Simulation summary

According to PBE, 3C-SiC (F-43m) has an energy relative to the Cm phase of -627.0 meV per atom. At the rigid-ion Morse (force field) level, MgZn<sub>2</sub>O<sub>3</sub> (P-3m1) shows an energy relative to the Cm phase of -103.6 meV per atom. According to AM05, SiGe (P6<sub>3</sub>/mmc) (remark: doubtful: it includes the strain energy of another functional's geometry) has an energy relative to the Cm phase of 258.8 meV per atom. At the PBEsol+D3(BJ) level, InAlN<sub>2</sub> (Pna2<sub>1</sub>) (remark: doubtful: it includes the strain energy of another functional's geometry) shows an energy relative to the Cm phase of -84.71 meV per atom. According to PET-MAD-S 1.6 (machine-learned potential), ZnAl (R-3m) has an energy relative to the Cm phase of -9.83 meV per atom. At the MACE-MPA-0 (machine-learned potential) level, stishovite (SiO<sub>2</sub>) shows an energy relative to the Cm phase of 194.6 meV per atom. At the PBE level, SiSn (P6<sub>3</sub>mc) shows an energy relative to the Cm phase of 36.74 meV per atom. At the PBEsol level, LiAgF<sub>2</sub> (C2/m) shows an energy relative to the Cm phase of -57.32 meV per atom. According to MACE-MPA-0 (machine-learned potential), CdSnO3 (Pnma) has an energy relative to the Cm phase of -97.12 meV per atom. At the WC level, CdMnS<sub>2</sub> (R3m) (remark: not the ground state; doubtful: it includes the strain energy of another functional's geometry) shows an energy relative to the Cm phase of 13.23 meV per atom. According to PBE, HfCu (Pm-3m) (remark: doubtful: it includes the strain energy of another functional's geometry) has an energy relative to the Cm phase of 40.83 meV per atom. According to PBE+D3, In<sub>2</sub>PAs (R3m) has an energy relative to the Cm phase of 2.42 meV per atom. At the PBE level, B33 CuZr (remark: doubtful: it includes the strain energy of another functional's geometry) shows an energy relative to the Cm phase of 4.99 meV per atom. At the r²SCAN level, ilmenite-type ZnSiO<sub>3</sub> (R-3) (remark: doubtful: it includes the strain energy of another functional's geometry) shows an energy relative to the Cm phase of -192.8 meV per atom. According to PBE+D3(BJ), MgZnO<sub>2</sub> (P3m1) (remark: doubtful: it includes the strain energy of another functional's geometry) has an energy relative to the Cm phase of -1.27 meV per atom. At the LDA level, orthorhombic LaYO3 (Pnma) (started as Pnma) (remark: doubtful: it includes the strain energy of another functional's geometry) shows an energy relative to the Cm phase of -25.33 meV per atom. At the PBEsol level, TlSe-type InGaSe<sub>2</sub> (remark: doubtful: it includes the strain energy of another functional's geometry) shows an energy relative to the Cm phase of 20.27 meV per atom. According to GFN1-xTB (tight binding), SnSi2 (I4/mmm) has an energy relative to the Cm phase of 114.0 meV per atom. At the revPBE level, B1 GeC (remark: doubtful: it includes the strain energy of another functional's geometry) shows an energy relative to the Cm phase of 500.7 meV per atom.